Calculated properties

formula; symmetry; theory; mixing enthalpy with respect to R32 ScAlO3 and R32 ScGaO3 [meV per atom]
Sc2AlGaO6; #146; SevenNet-l3i5 (machine-learned potential); -2.221